Compound  Symmetry  Method  Remark  Formation energy [eV per atom]
SrTe  P63/mmc  DFT-HSE06  doubtful: it includes the strain energy of another functional's geometry  -1.9
monoclinic Na₂PdO₃  C2/m  SevenNet-0 (machine-learned potential)  -  -1.1
orthorhombic InGa₃Al₂P₆  Pmm2  DFT (LDA)  -  -0.4
triclinic ZnGa₂Se₃Te  P1  DFT (LDA)  -  -0.5
rhombohedral Na₂PbSnCl₆  R3  DFT-HSE06  -  -1.5
tetragonal TaPd  P4/nmm  SCAN  doubtful: it includes the strain energy of another functional's geometry  -0.4
MgAs2  I4122  DFT-PBEsol  -  -0.3
Zr2Sn3S10  P-3m1  rVV10  -  -1.0
orthorhombic Cs₃Br₂Cl  Cmcm  r²SCAN+D4  -  -2.2
trigonal Ta₃V₂CN₄  P3m1  DFT-HSE06  doubtful: it includes the strain energy of another functional's geometry  -1.0
La6Sb2BiAs3  C2  r²SCAN+SOC  doubtful: it includes the strain energy of another functional's geometry  -1.6
MnRh  Pm-3m  DFT (LDA)  -  0.1